First-principles data

compound & space group & system & method & remark & result \\
\hline
wurtzite zinc(II) oxide & P6$_3$mc & N substituting for O paired with interstitial H, charge +1, spin 1/2, about Cs symmetry, nucleus: O with 4 Zn at 1.96 to 1.98 Å, 3.22 Å from the atom with the most spin, mean of 2 alike & r2SCAN on HSE06 geometries & in a test radical the isotropic part was over 25% off the all-electron value & isotropic ¹⁷O hyperfine coupling a -5.66 MHz; axial ¹⁷O hyperfine coupling b (A∥ = a + 2b) -5.49 MHz \\
Zn(C$_2$H$_5$)Cl* fragmentation step giving ZnCl* + C$_2$H$_5$* on an Rh(111) slab & - & - & harmonic transition-state theory on optB88-vdW//rev-vdW-DF2 & the same calculation in rev-vdW-DF2 missed its lab check on barriers; only an estimate, as no saddle converged; a reactant or product has no intact minimum & log10 of the backward rate constant in s⁻¹ (300 °C, per site at unit coverages) 6.9 \\
amorphous GaZnO_x (Ga/Zn = 1/5) & - & H atom (neighbours Zn at 1.71 Å (which has 4 O), Zn at 1.75 Å (3 O); nearest O at 2.42 and 2.52 Å) at interstitial H (charge 0; as H on metal; nearest metals Zn at 1.7 Å, Zn at 1.7 Å, Zn at 2.4 Å, Ga at 3.0 Å and Ga at 3.3 Å) & r²SCAN & a learned potential made the glass; this form is never the stable one in HSE06 & net s spin on the atom (in its PAW sphere) 0.145 electrons \\
ScNiAl$_2$ & Cmcm & - & r²SCAN & not checked against measurements & share of the projected density of states at the Fermi level (Sc s orbitals) 3 %; share of the projected density of states at the Fermi level (Sc p orbitals) 1 %; share of the projected density of states at the Fermi level (Sc d orbitals) 42 %; share of the projected density of states at the Fermi level (Al s orbitals) 3 %; share of the projected density of states at the Fermi level (Al p orbitals) 32 %; share of the projected density of states at the Fermi level (Al d orbitals) 1 % \\
shorted MIM structure with TiN(001) plates and a (001)-oriented P4mm BaTiO$_3$ insulator & - & 17 cation planes thick, ending in TiO2, rock-salt TiN strained to fit the film, abrupt single-domain model & r2SCAN+rVV10 & not checked against measurements & mean out-of-plane polar cation-anion offset in the bulk 0.14 Å \\
clean tungsten (110) surface & - & reaction Hf(NMe2)4 → C8H23HfN4* + H* (by C-H scission; Hf(NMe2)4 = tetrakis(dimethylamido)hafnium) at a full inhibitor layer of acetylacetone (enol) (bound by Hacac → C5H7O2* + ½ H2; 2.7 per nm²), surface cell area 1.48 nm² & r2SCAN+rVV10 & not checked against measurements; a product has no bond to the surface, and might desorb & reaction energy (from the separated reactants to the adsorbed products) 0.07 eV \\
silicon carbodiimide nitride & Aea2 & interstitial Al & r2SCAN with HSE06 band edges & a lower state may be missing; an unsure finite-size correction; the carriers may be the host's own; a charge may not be stable; the host's gap may be too narrow & transition level above valence band (-1/-3) 4.69 eV; transition level below conduction band (-1/-3) 1.08 eV \\
the reaction Ir(C2H4)2(Cp)* → Ir(C2H4)2* + (Cp)* on Al/Ir-terminated IrAl(110) & - & - & RPBE//rev-vdW-DF2 & this method puts whole depositions too far uphill & reaction energy (each species adsorbed separately) -1.17 eV \\
gas-phase reaction ZrCl3(StBu) → ZrCl3 + StBu & - & - & r2SCAN-D4//PBE0-D3(BJ) & not checked against measurements & bond dissociation enthalpy at 298 K 350.4 kJ/mol \\
wurtzite Al0.67Sc0.33N with Si on 4.17% of the cation sites and C on 4.17% of the anion sites & - & stress-free, one quasi-random Al30Sc16Si2C2N46 cell & r2SCAN+rVV10 & - & effective coordination number of Al 4.0; mean bond length of Al 1.911 Å; effective coordination number of Sc 4.0; mean bond length of Sc 2.082 Å; effective coordination number of Si 4.0; mean bond length of Si 1.794 Å \\
the reaction Al(N(CH3)2)Br2* → Al(N(CH3)2)Br* + Br* on Al-terminated γ-TiAl(110) & - & - & optB88-vdW//rev-vdW-DF2 & this method puts whole depositions too far uphill & reaction energy (each species adsorbed separately) 0.12 eV \\
2D heterojunction of monolayer WS$_2$ and polar α-In$_2$Se$_3$-structured monolayer Al$_2$Se$_3$ & - & 2×2/√3×√3 stacking, 30° rotation, mismatch taken up by the polar layer, its sixfold-coordinated side facing WS$_2$ and its dipole pointing away & optB86b-vdW & not checked against measurements & computed band gap 1.0 eV \\